formula	symmetry	functional	result
Rb4HfTe4	I-42m	hybrid DFT (HSE06)	formation energy -1.09 eV/atom
Cr3GaC2	P6_3/mmc	hybrid DFT (HSE06)	density of states within about 0.4 eV of the Fermi level 0.398 states/eV per atom; spin polarisation near the Fermi level 46.36 %; largest spin moment on one atom 2.205 μB